DFT results

Hg4SSe2Te in R3m by PET-OMat-S (machine-learned potential) -> wavenumber of the lowest-lying optical phonon at the Brillouin zone centre (negative if imaginary) 18.84 cm^-1
SnGa2Sr3Si in Imm2 by PET-OMAD-S (machine-learned potential) -> wavenumber of the lowest-lying optical phonon at the Brillouin zone centre (negative if imaginary) 46.40 cm^-1
SrPtCu4 in P-6m2 by PET-OMAD-S (machine-learned potential) -> wavenumber of the lowest-lying optical phonon at the Brillouin zone centre (negative if imaginary) 70.52 cm^-1
SnHf2SiO8 in Immm by SevenNet-l3i5 (machine-learned potential) -> wavenumber of the lowest-lying optical phonon at the Brillouin zone centre (negative if imaginary) 69.91 cm^-1
CrRbS2 in R3m, -1% (10-10) biaxial strain by SevenNet-l3i5 (machine-learned potential) -> wavenumber of the lowest-lying optical phonon at the Brillouin zone centre (negative if imaginary) 78.41 cm^-1
beta1-Ni3Si by DFT (PBEsol) -> wavenumber of the lowest-lying optical phonon at the Brillouin zone centre (negative if imaginary) 208.7 cm^-1
Co2TaTiSi2 in Amm2, -1.2% (010) biaxial strain by DFT (PBEsol) -> wavenumber of the lowest-lying optical phonon at the Brillouin zone centre (negative if imaginary) 104.1 cm^-1
ordered Sn0.25Si0.25Ge0.5 in P3m1 by PET-OMat-S (machine-learned potential) -> wavenumber of the lowest-lying optical phonon at the Brillouin zone centre (negative if imaginary) 32.85 cm^-1